W2TaZrGe2 (No. 99) (with the lattice vectors of ZrTaV2Ge2) was studied in HSE06, where its computed band gap equals 0.00 eV.